gas-phase reaction RhCl₃ + HI → RhCl₂I + HCl by PBE0-D3(BJ)//ωB97X-D3(BJ) (remark: the same calculation in ωB97M-V missed its lab check on activation energies; a ground state's spin is unsure) => activation enthalpy at 298 K relative to the separated reactants on the singlet surface -52.9 kJ mol⁻¹
unsupported 8-cation-layer ZrO₂ (100) slab cleaved from the tetragonal P42/nmc phase, Miller indices referred to a 3.6 × 3.6 × 5.2 Å cell, 3 H₂O adsorbed per 37 Å² surface cell on each side by one-shot HSE06 on r2SCAN+rVV10 orbitals and geometries (remark: the same calculation in r2SCAN+rVV10 missed its lab check; rough, as the bare film leaves this phase) => reaction energy per H₂O taken up by the bare film (negative if exothermic) -1.008 eV
*SiBrI₃ → *SiBrI₂ + *I on TaSi₂(101̄2) (Si-terminated) by RPBE//rev-vdW-DF2 (remark: not checked against measurements; the surface itself rearranges) => surface reaction energy ΔE, each adsorbate in its own cell -1.21 eV
the gas-phase ion-pair formation e⁻ + SiCl3(NSi2H6) → SiCl2(NSi2H6)⁺ + Cl⁻ + e⁻ by CCSD(T)//ωB97X-D3(BJ) (remark: not checked against measurements) => thermochemical threshold E_th(0 K) 8.11 eV
amorphous SiO2 with 4.1 OH per nm², carrying the product of O-H* + Mo(cht)(CO)3 → O-Mo(CO)3(cht·H)*, reaction Mo(CO)3(cht·H)* + H2 → MoH(CO)3* + cht·H2, 1.45 nm² cell, gas at 10 Pa by transition-state theory on HSE06-D3(BJ)//r2SCAN+rVV10 (remark: not checked against measurements; one patch of a glass that a learned potential made; the slab has a lower form) => log10(net TOF / s⁻¹) at 150 °C, without competing reactions -9.9, log10(net TOF / s⁻¹) at 250 °C, without competing reactions -7.6, log10(net TOF / s⁻¹) at 350 °C, without competing reactions -6.0, log10(net TOF / s⁻¹) at 450 °C, without competing reactions -4.9
amorphous oxide of In and Ga in the atomic ratio 3:1, In atom (with a share of the trapped electrons; neighbours O at 2.10, 2.12, 2.21, 2.30 and 2.40 Å; nearest metal In at 2.80 Å; 2.69 Å from the defect) at interstitial H (charge -1; as a hydroxyl; nearest metals In at 2.7 Å, In at 2.7 Å, In at 2.7 Å, In at 2.8 Å and In at 2.9 Å) by r2SCAN ΔSCF (remark: not checked against measurements; a learned potential made the glass; it may ionize in a larger cell; metals trap two of the electrons, and in HSE06 such forms are almost never as stable as charge +1; without the cell's charged background, about 0.2 eV higher per unit of positive charge) => In 3d core-level binding energy shift relative to the In average in the defect-free film -0.81 eV
InGaZnO₄ quenched into the amorphous state at 270 K ps⁻¹, Ga atom (bonded to 4 O; 3.78 Å from the defect) at an O vacancy holding two H (charge 0; as two H on metals; the missing O was bonded to 3 Zn; nearest metals Zn at 1.6 Å, Zn at 2.1 Å, Zn at 2.3 Å, Zn at 3.1 Å and In at 3.7 Å) by LAK on r2SCAN geometries (remark: such values missed their lab check; a learned potential made the glass) => ⁷¹Ga quadrupolar coupling constant C_Q 26.6 MHz
Mg at the coincidence interface of Cu(111) with O-terminated α-quartz SiO2(0001), one solute atom per 0.66 nm², matched at 4:1 surface cells, rotated by 0°, SiO2 strained by 2.8% and 2.8% by DFT (PBEsol) (remark: the same calculation in r2SCAN missed its lab check; an idealized interface, with no sites tried inside the SiO2; the conductor would break within itself first; the bare oxygen-rich face may have a lower form) => free-surface minus interface segregation energy per solute atom (Rice-Wang, negative = embrittling), with the solute on the Cu fracture surface 1.98 eV
Si (silicon), H at an interstitial site neighboring a substitutional Au dopant (Hᵢ–Au_Si), charge 0, spin 1, about Cs symmetry, nucleus: Si with 1 H at 1.69 Å, 3 Si at 2.33 to 2.35 Å and 1 Au at 2.55 Å, 2.55 Å from the atom with the most spin by r2SCAN on HSE06 geometries (remark: the ground state is unsure; the isotropic part lacks core polarization) => ²⁹Si isotropic hyperfine coupling constant -6.44 MHz, silicon-29 dipolar hyperfine coupling constant (A∥ − A_iso)/2 -5.93 MHz
gas-phase dissociative electron attachment e⁻ + CH2=C=O → CO + CH2⁻, parent molecule: ketene by B2GP-PLYP-D3(BJ)//ωB97X-D3(BJ) (remark: not checked against measurements) => thermochemical threshold E_th(0 K) 2.83 eV
scission of surface-bound Al(CH₃)₃ into surface-bound Al(CH₃)₂ and CH₃ on Ru(0001) predosed with Al to 13.8 atoms/nm², slab area 1.02 × 10⁻¹⁴ cm² per cell by rev-vdW-DF2 (remark: this method missed its lab check on clean surfaces' barriers; the surface itself rearranges) => energy of the activated complex relative to the reactant in the gas phase -0.46 eV
GaN (gallium nitride), N monovacancy (VN), charge 0, spin 1/2, about Cs symmetry, nucleus: Ga with 3 N at 1.95 to 1.96 Å, with the most spin by PBEsol on HSE06 geometries (remark: the isotropic part lacks core polarization) => A_iso(⁶⁹Ga) 662 MHz, ⁶⁹Ga anisotropic hyperfine parameter b (A∥ = a + 2b) 26.4 MHz